Crystal  System  Method  Remark  ΔE(hydride → OH beside 2 trapped e⁻, q = -1) [eV]
interstitial H in amorphous Sn-Zn-O with an Sn/Zn atomic ratio of 2/1  mean over sites  HSE06  a learned potential made the glass; not checked against measurements; some of its traps are shallow in r2SCAN, and may ionise in a larger cell  -1.02
H interstitial in amorphous Al-Sn-Zn-O (Al:Sn:Zn = 1:2:4)  mean over sites  DD-PBE0  a learned potential made the glass; not checked against measurements; some of its traps are shallow in r2SCAN, and may ionise in a larger cell  -0.74